At the r²SCAN level, Ca$_{12}$Al$_{14}$O$_{33}$ [I$\bar{4}$] shows a spontaneous polarisation of 0.0 μC/cm². At the r²SCAN level, PbGa$_{2}$O$_{4}$ [Ama2] shows a spontaneous polarisation of 101 μC/cm², a switching barrier upper bound of 159 meV/atom, a polar well depth upper bound of 151 meV/atom, an ideal switching field upper bound of 56.7 MV/cm and a non-polar reference's energy above the crystal of 151 meV/atom. According to r²SCAN+rVV10, Mg5Te4Se [P3m1] has a spontaneous polarisation of 44.8 μC/cm², a switching barrier upper bound of 98.8 meV/atom, a polar well depth upper bound of 76.1 meV/atom, an ideal switching field upper bound of 41.1 MV/cm and a non-polar reference's energy above the crystal of 76.1 meV/atom. At the r²SCAN level, CsCdPO$_{4}$ [P2$_{1}$] shows a spontaneous polarisation of 5.5 μC/cm², a switching barrier upper bound of 15.5 meV/atom, a polar well depth upper bound of 8.4 meV/atom, an ideal switching field upper bound of 49.6 MV/cm and a non-polar reference's energy above the crystal of 15.5 meV/atom. According to r²SCAN, ordered Sr$_{0.5}$Ca$_{0.5}$O$_{2}$ [C2] has a spontaneous polarisation of 1.4 μC/cm², a switching barrier upper bound of 36.4 meV/atom, a polar well depth upper bound of 34.7 meV/atom, an ideal switching field upper bound of 1171 MV/cm and a non-polar reference's energy above the crystal of 34.7 meV/atom. According to r²SCAN+rVV10, Ag$_{3}$VSe$_{4}$ [P$\bar{4}$3m] has a spontaneous polarisation of 0.0 μC/cm². According to r²SCAN, Ba$_{3}$Ti$_{2}$O$_{7}$ [Fmm2] has a spontaneous polarisation of 26.4 μC/cm², a switching barrier upper bound of 2.4 meV/atom, a polar well depth upper bound of 2.4 meV/atom, an ideal switching field upper bound of 1.6 MV/cm and a non-polar reference's energy above the crystal of 2.4 meV/atom. According to r²SCAN, MgCd$_{2}$S$_{3}$ [Cmc2$_{1}$] has a spontaneous polarisation of 53.3 μC/cm², a switching barrier upper bound of 72.9 meV/atom, a polar well depth upper bound of 72.9 meV/atom, an ideal switching field upper bound of 23.4 MV/cm and a non-polar reference's energy above the crystal of 72.9 meV/atom.